Computed values

a-GaZnO (Ga:Zn = 2:1), Ga atom (bonded to 4 O at 1.80 to 1.91 Å), pristine, quenched model 4
functional: LAK on r2SCAN geometries
remark: such values missed their lab check; a learned potential made the glass
C_Q (e²qQ/h) of ⁷¹Ga: 17.2 MHz